Computed values

zinc-blende GaAs, Sn replacing Ga adjacent to antisite As on the Ga sublattice (SnGa–AsGa), charge 0, spin 1/2, about Cs symmetry, nucleus: Ga with 4 As at 2.45 to 2.46 Å, 8.1 Å from the atom with the most spin, mean of 2 alike
functional: r²SCAN on HSE06 geometries
remark: the isotropic part lacks core polarization; in a test radical the isotropic part was over 25% off the all-electron value
⁶⁹Ga isotropic hyperfine coupling: 47.7 MHz
⁶⁹Ga anisotropic hyperfine parameter b (A∥ = a + 2b): 0.89 MHz